r2SCAN gives orthorhombic Ti4Ir2Si3Ge (space group Amm2) a volume of 15 A^3/atom.